First-principles data

bare Ru(0001) versus amorphous HfO2 with 6.7 OH per nm², initial uptake of HfI4 after the inhibitor trimethoxy(propyl)silane (100 Pa; a layer with a one-molecule gap in each cell wherever it stays), precursor at 10 Pa
functional: transition-state theory on optB88-vdW//r2SCAN+rVV10 (no better than guessing on published processes)
remark: r2SCAN+rVV10 missed its lab check on sticking probabilities; first steps on ideal surfaces, not a film's selectivity; one patch of a glass that a learned potential made; this approach missed its lab check on selectivity; uptake on Ru(0001) may be too high
orders of magnitude by which uptake on Ru(0001) is faster than on HfO2 at 150 °C: 0.3